DFT results

We ran HSE on hexagonal LaCmBr3Cl3 (#174) (1 + 1 superlattice) and found that its largest local spin magnetic moment μ_spin is 6.788 μB. When CaLaCuSe3 (P21/m) is calculated with HSE, the cell volume per atom is 26.1 Å³ per atom. We ran rVV10 on trigonal TiMoS2TeSe (#156) (1 + 1 superlattice) and found that its formation energy from the elements is -0.83 eV/atom. We ran HSE on trigonal TiNbC (#164) (4 + 4 superlattice) and found that its DOS near E_F (about ±0.4 eV) is 0.472 states/eV per atom. When rhombohedral CsKRbAu3As2 (#160) (1 + 1 superlattice) is calculated with OFR2 (remark: doubtful: it includes the strain energy of another functional's geometry), the formation energy from the elements is -0.52 eV/atom. We ran HSE on monoclinic Ag2ScAlO4 (#10) (3 + 3 superlattice) and found that its calculated bandgap energy is 3.03 eV. When cubic CrCu2In (#225) is calculated with GGA-PBEsol, the mass per unit volume is 8.553 g/cc, the mean distance to the closest neighbouring atom is 2.646 Å, the lattice parameter along the a axis is 6.111 Å and the mean bond length at the Cu site for 8-fold coordination is 2.646 Å. When tetragonal Co3Pt (#139) is calculated with LDA, the magnetization M is 1.30 Bohr magnetons per atom.